First-principles data

## gas-phase reaction Ga(OEt)3 + NH3 → Ga(NH2)(OEt)2 + EtOH
PBE0-D3(BJ) results
imaginary frequency of the transition state (absolute value): 1117 cm⁻¹
R_TS(N-H) for bond breaking: 1.337 Å
R_TS(Ga-O) for bond breaking: 1.987 Å
O-H distance of the forming bond at the TS: 1.187 Å
Ga-N distance of the forming bond at the TS: 1.952 Å

## As-terminated In₀.₅Ga₀.₅As(001)/Al₂O₃ heterostructure, As atom (bonded to 1 Al at 2.47 Å, 1 As at 2.55 Å, 1 Ga at 2.55 Å and 1 In at 2.75 Å; 2.5 Å from the defect's centre; 1.1 Å into the In0.5Ga0.5As from the interface) at an As dangling bond (backed by one Al, one Ga and one In) (charge +1; 0.9 Å into the In0.5Ga0.5As from the interface) in a stack
HSE06 ΔSCF results
remark: atoms' shifts narrowly missed their lab check; one small model of the interface; the alloy is an ordered stand-in; atoms move off their sites; the defect has rebonded away from its first site
As 3d binding energy minus its average over interior sites of the In₀.₅Ga₀.₅As without the defect: 0.70 eV

## complex of one aluminum vacancy and one oxygen atom substituting for nitrogen at the (213̄0)-oriented 180° domain wall of wurtzite AlN, an IDB* with a kink every 2½ cells, whose step moves those kinks, charge -2, defect at (0.333, 0.667, 0) and (-0.333, 0.333, 0) of the non-polar parent's cell, one defect per 82 Å² of wall
r²SCAN+rVV10 results
remark: not checked against measurements
domain-wall propagation barrier in the absence of the defect, at equal wall area: 1.025 eV

## gas-phase reaction Ga(OtBu)3 → Ga(OtBu)2 + OtBu
r²SCAN-D4//PBE0-D3(BJ) results
remark: not checked against measurements
bond strength as the dissociation enthalpy at T = 298 K: 354.2 kJ/mol

## charge-compensated La/Gd co-doped polar orthorhombic ZrO₂ (Pca2_1) with La on 6.25% and Gd on 6.25% of cation sites and vacancies on 3.12% of O sites, stress-free, one quasi-random Zr28La2Gd2O62 cell, single domain, axis 1 the long one and 3 along the polarization as counted from fluorite
hybrid DFT (HSE06) results
remark: not checked against measurements; the polar phase is strongly distorted
31 component of the piezoelectric stress tensor e: 0.18 C m⁻²
32 component of the piezoelectric stress tensor e: -0.69 C m⁻²
15 component of the piezoelectric stress tensor e: 0.10 C m⁻²
24 component of the piezoelectric stress tensor e: 0.82 C m⁻²

## a-InGaZnO_x (In:Ga:Zn = 1:2:1)
hybrid DFT (HSE06) results
remark: a learned potential made the glass; this method's gaps are too narrow, to judge by measurements; larger cells give narrower gaps
calculated E_g including tail states: 2.73 eV

## a-In–Ga–Zn–O with cation ratio In:Ga:Zn = 4:2:3, In atom (bonded to 5 O; 2.78 Å from the defect) at interstitial H (charge +1; as a hydroxyl; nearest metals Ga at 2.5 Å, In at 2.5 Å, In at 2.6 Å, Ga at 2.7 Å and In at 2.8 Å)
DFT (r2SCAN) results
remark: such values missed their lab check, which had only other elements; a learned potential made the glass
¹¹⁵In NQCC (C_Q): 188 MHz
quadrupole asymmetry parameter η: 0.83

## rutile SnO2 (P42/mnm), B on Sn's site, charge -1, B relaxed off the site, like an interstitial beside a vacancy, no free-carrier scattering, averaged over directions
r²SCAN + T-matrix and Boltzmann transport results
remark: this method missed its lab check on dopants that give free carriers; the defect's scattering is probably a little low
defect concentration for a 10% reduction in lattice thermal conductivity at 300 K: 1.1e+19 cm^-3
defect concentration for a 50% reduction in lattice thermal conductivity at 300 K: 1.6e+20 cm^-3